First-principles data

As measured, unstrained InN (zincblende, F-43m) has a band gap of 0.61 eV (direct).
Task: estimate the mBJ result for InN (indium(III) nitride) (F-43m) ((110)-plane biaxial strain: -4.5%, cell clamped out of plane).
Answer: theoretical smallest direct gap 0.790 eV

Q: What does WC give for HfCoGe2 (P4/nmm)?
A: The volume is 15.5 Å³/atom.

Q: What does DFT (r2SCAN) give for Ge5S3Te2 (C2/m)?
A: The density is 5.155 g/cm³, the mean distance to the nearest neighbour is 2.595 Å, the lattice constant a is 13.04 Å, the lattice constant b is 3.980 Å, the lattice constant c is 10.12 Å and the β of the conventional cell is 118.8 °.

When unstrained TaB (Cmcm) is measured, the band gap is 0 eV (a metal, no gap).
Q: What does HSE03 give for CrB-type tantalum monoboride (+3% shear deformation between [100] and [010])?
A: The theoretical band gap is 0.00 eV.

Task: estimate the DFT (r2SCAN) result for Gd4Pd3PtBi4 (P-43m).
Answer: lowest optical phonon at the zone centre (negative if imaginary) 74.22 cm⁻¹

Task: estimate the DFT (r2SCAN) result for Cd3Hg2S4Te (Imm2) (-1.5% biaxial strain in the (100) plane).
Answer: lowest optical phonon at the zone centre (negative if imaginary) 12.29 cm⁻¹

Q: What does r2SCAN-L give for AgSn2 (I4/mcm)?
A: The energy of formation is 0.12 eV/atom.

Task: estimate the DFT (PBEsol) result for Sn3PbSi2 (Imm2).
Answer: density of states within about 0.2 eV of the Fermi level 0.085 states/eV per atom, shear modulus (Hill average) 25.41 GPa, Young's modulus (Hill average) 64.99 GPa, Poisson's ratio (Hill average) 0.279, longitudinal speed of sound in a polycrystal 3.829 km/s and transverse speed of sound in a polycrystal 2.121 km/s

Task: estimate the OFR2 result for YbWF6 (Fm-3m).
Answer: energy of formation -2.95 eV/atom

Experimentally, unstrained BeO (P63mc) has a band gap of 10.6 eV.
Task: estimate the GW (G0W0@r2SCAN) result for BeO (beryllia) (P42/mnm) (biaxially strained by -1% in the (110) plane).
Answer: theoretical smallest direct gap 10.50 eV

Q: What does AM05 give for CdBi3N (Pm-3m) (remark: without LO-TO splitting)?
A: The top optical phonon is 74 cm-1.

Q: What does PET-OMat-S (machine-learned potential) give for L12 MnNi3 (Pm-3m) (uniaxially strained by +2% along [001])?
A: The energy relative to the unstrained cell is 2.004 meV/atom and the uniaxial stress, positive in tension is 2.953 GPa.

Q: What does rVV10 give for ScSb3Se4Te2 (Pm)?
A: The theoretical band gap is 0.49 eV.

Q: What does PET-OMAD-S+D3(BJ) (machine-learned potential) give for CaZnAsCl (R-3m)?
A: The elastic constant C44 is 21.93 GPa and the Poisson's ratio (Hill average) is 0.252.

Task: estimate the hybrid DFT (HSE06) result for Sn3GeSi10 (R3m).
Answer: theoretical smallest direct gap 0.639 eV and hole mass (harmonic mean over directions) 0.184 m_e

Q: What does PET-MAD-S 1.6 (machine-learned potential) give for Cd3Mg2S4Te (R3m)?
A: The energy of formation is -1.04 eV/atom.

Task: estimate the vdW-DF-cx result for Li2GeSeTe (P21/m).
Answer: hole mass (harmonic mean over directions) 0.768 m_e

Q: What does DFT (r2SCAN) give for Ba3Mg2As4 (C2/m)?
A: The lattice constant a is 17.21 Å, the lattice constant b is 4.581 Å, the lattice constant c is 7.342 Å, the density is 4.715 g/cm³, the mean distance to the nearest neighbour is 2.861 Å and the β of the conventional cell is 112.3 °.

Task: estimate the DFT (r2SCAN) result for ScTaO4 (Cmc21) (remark: doubtful).
Answer: hole mass (harmonic mean over directions) 1.995 m_e

Task: estimate the rVV10 result for Sn2GeS5Se (P3m1).
Answer: energy of formation -0.36 eV/atom

Q: What does LMBJ give for In2TeS4 (C2/m)?
A: The theoretical smallest direct gap is 1.720 eV.

Q: What does DFT (r2SCAN) give for La2CdCuSi2 (P-6m2)?
A: The theoretical band gap is 0.00 eV.

Task: estimate the DFT (r2SCAN) result for Zn5S4Te (Imm2).
Answer: hole mass (harmonic mean over directions) 0.443 m_e, shear modulus (Hill average) 33.23 GPa, Young's modulus (Hill average) 86.16 GPa, highest zone-centre vibration of the computed cell 329.6 cm⁻¹, Poisson's ratio (Hill average) 0.296 and longitudinal speed of sound in a polycrystal 5.012 km/s

Task: estimate the DFT-LDA result for BeMg3S3Se (R3m).
Answer: volume 20.6 Å³/atom